Calculated properties

| Compound | Symmetry | System | Functional | Remark | Result | measured |
|---|---|---|---|---|---|---|
| SiGe2N4 | P21/m | (010) surface, 7.6 Å film | GGA-PBEsol | - | conduction band minimum below the vacuum level 4.90 eV | - |
| (110)-oriented CaMgGe surface | F-43m | 14.4 Å slab | HSE06@PBE | - | calculated bandgap energy 1.12 eV | - |
| Hf2Ta2NbCN4 | Cm | - | GGA-PBEsol | - | ρ 13.30 g/cc; average nearest-neighbor distance ⟨d_NN⟩ 2.170 angstrom; lattice constant a 10.44 angstrom; cell parameter along the b axis 3.132 angstrom; c lattice constant 7.724 angstrom; conventional unit cell angle β 119.6 deg | - |
| Ga5AlSbP5 | Cm | - | PBE+D3(BJ) | doubtful: it includes the strain energy of another functional's geometry | formation energy -0.34 eV/atom | - |
| Cd12S9Te2Se | P31m | - | PET-OMat-S (machine-learned potential) | - | volume per atom 28.0 Å³/atom | - |
| iron palladium | R-3m | neutral Fe antisite on the Pd site, 32-site supercell, μ_Fe at the Fe-rich limit | GGA-PBEsol | - | formation enthalpy 0.33 eV | - |
| tritin tetranitride | I-43d | - | r²SCAN | - | modulus of rigidity (Hill average) 48.52 GPa; VRH-averaged elastic modulus E 123.8 GPa; C11 121.0 GPa; C12 77.83 GPa; C44 82.67 GPa; isotropic Poisson ratio (VRH) 0.276 | Sn3N4 (γ, spinel, Fd-3m): shear modulus 64 GPa (nanoindentation) |
| PtHg2 | P4/mmm | Ni substituting for Pt, 1 in 8 | r²SCAN | - | energy of substitution 0.51 eV | - |
| Mo4S3Te4Se | Pm | - | LDA | - | volume per atom 21.3 Å³/atom | - |
| HfPtS2Te2 | Pm | sheet, 1 layer | rev-vdW-DF2 | - | formation energy -0.68 eV/atom | - |
| rock-salt SnSe | Fm-3m | - | LDA | doubtful | C11 156.7 GPa; C12 14.61 GPa; C44 20.47 GPa | - |
| (010)-oriented MoPAs surface | Cmc21 | 11.6 Å slab | r²SCAN | - | calculated bandgap energy 0.00 eV | - |
| (100)-oriented GeSc2SeTe3 surface | Imm2 | 11.6 Å slab | GGA-PBE | - | surface energy 0.07 J/m^2 | - |
| NaFeAs | P4/nmm | (100) surface, 3.9 Å film | GGA-PBE | - | average nearest-neighbor distance ⟨d_NN⟩ 2.567 angstrom; film thickness measured between the outermost atomic centers 2.442 angstrom; shortest interatomic contact 2.369 angstrom | - |
| MgGa2GeN4 | I-4 | neutral Mg monovacancy, cell size N_atoms = 32 | GGA-PBEsol | - | total spin magnetic moment of the cell 2 Bohr magnetons; maximum site-projected spin moment 0.347 Bohr magnetons | - |
| HfTaTe4 | P2/m | nanosheet, 2L | rev-vdW-DF2 | - | E_vac − E_F 4.69 eV | - |
| TiNiGe2 | Pmn21 | - | PET-OMat-S (machine-learned potential) | - | volume per atom 15.0 Å³/atom | - |
| WMo2S6 | Cm | nanosheet, 1L | PET-OMAD-S+D3(BJ) (machine-learned potential) | - | formation energy -0.92 eV/atom | - |
| WSnS4 | Imma | - | r²SCAN | - | formation energy -0.51 eV/atom | - |
| Pt2Li3AgH4 | C2 | - | PET-OMat-S (machine-learned potential) | doubtful | formation energy -0.37 eV/atom | - |
| KNa5S6 | Amm2 | neutral Na antisite on the S site (site 1 of 2), cell size N_atoms = 36 | WC | - | calculated largest spacing between adjacent energy levels near the Fermi level 0.494 eV; calculated energy gap between occupied and unoccupied states 0.000 eV | - |
| (11-20)-oriented alpha-germanium(II) telluride surface | R3m | 12.5 Å slab | HSE06@PBE | - | conduction band minimum below the vacuum level 3.91 eV | GeTe (R3m): electron affinity 4.2 eV (2e+20 carriers per cm³, from Al-Al2O3-GeTe junction, tunnelling) |
| (001)-oriented NiCu6 surface | C2/m | 7.6 Å slab | GGA-PBE | - | density of states N(E) averaged over approximately E_F ± 0.2 eV 0.453 states/eV per atom | - |
| GaAl2B2N5 | R3m | Cd incorporated on the Ga sublattice, 1-in-4 replacement | GGA-PBEsol | - | lattice constant a 2.920 angstrom; c lattice constant 36.39 angstrom; average of the 4 shortest interatomic distances from the doping site 2.066 angstrom; ΔV/V (per-atom volumes) 1.677 % | - |
| TiHfCN | P4/mmm | neutral Ti monovacancy, -1% biaxial epitaxial strain on (001) (ordered-phase indexing), 32-atom simulation cell, elemental phases as reference | GGA-PBE | doubtful: it includes the strain energy of another functional's geometry | formation enthalpy 5.51 eV | - |
| ZrPI | - | Te substituting for I in a sheet, 25% Te | GGA-PBE | doubtful | E_vac − E_F 6.31 eV | - |
| tetragonal barium tungsten oxide | - | - | rSCAN | - | calculated E_g (direct) 4.975 eV | - |
| stannite-type CuZn2InSe4 | - | neutral In monovacancy, 32-atom host supercell, chemical potentials taken from the elemental phases | GGA-PBE | doubtful: it includes the strain energy of another functional's geometry | formation enthalpy 2.45 eV | - |
| SnGeSc2Te5 | Cm | - | GGA-PBE | - | volume per atom 30.9 Å³/atom | - |
| (10-11)-oriented AuAg2 surface | P-3m1 | 7.2 Å slab | EAM (force field) | - | surface energy 0.92 J/m^2 | - |
| (0001)-oriented Li2AuP surface | P63/mmc | 3.9 Å slab | GGA-PBE | - | average nearest-neighbor distance ⟨d_NN⟩ 2.476 angstrom; film thickness measured between the outermost atomic centers 2.473 angstrom; shortest interatomic contact 2.473 angstrom | - |
| SnGeO4 | P2/c | neutral Sn vacancy, 24-atom cell, from the pure elements | GGA-PBEsol | - | formation enthalpy 11.22 eV | - |